Simulation summary

At the PBEsol level, a neutral Os vacancy (12-fold site) in hexagonal Laves phase YbOs₂ (36 atoms per supercell) shows a N(E) within ~0.4 eV of E_F of 3.034 states/eV per atom.